Simulation summary

DFT (r2SCAN) predicts that trigonal BiAlTeO6 in P312, trigonal has a calculated band gap of 3.11 eV.